methylated amorphous SiO2 (a model of SiOCH), with 2.8 Si-CH3 and 1.4 OH per nm², reaction O-H* + MoO2Cl2 → O-MoO2Cl* + HCl at a full inhibitor layer of acetylacetone (enol) (bound by Hacac + OH* → C5H7O2* + H2O; 0.7 per nm²), 1.45 nm² cell, gas at 10 Pa by transition-state theory on HSE06-D3(BJ)//r²SCAN+rVV10 (remark: not checked against measurements; one patch of a glass that a learned potential made; the slab may have a lower form; with estimated vibrations) => log10 of the net rate per site in s⁻¹ at 250 °C, ignoring competing reactions -14.0, log10 of the net rate per site in s⁻¹ at 400 °C, ignoring competing reactions -11.0, log10 of the net rate per site in s⁻¹ at 550 °C, ignoring competing reactions -9.0
amorphous Si3N4 with 4.3 × 10¹⁴ F/cm² and 4.3 × 10¹⁴ NH/cm², reaction Mo(CO)6 → MoC6O6* (in which the surface's Si-N bond parts), 1.16 nm² supercell, gas pressure 10 Pa by transition-state theory on ωB97M-V//r²SCAN+rVV10 (remark: r2SCAN+rVV10 missed its lab check on sticking probabilities; its edge-sharing tetrahedra may be unusually reactive; one patch of a glass that a learned potential made; the slab has a lower form; with estimated vibrations) => log10 of the net rate per site in s⁻¹ at 150 °C, ignoring competing reactions -20.2, log10 of the net rate per site in s⁻¹ at 250 °C, ignoring competing reactions -16.3, log10 of the net rate per site in s⁻¹ at 350 °C, ignoring competing reactions -13.7, log10 of the net rate per site in s⁻¹ at 450 °C, ignoring competing reactions -11.9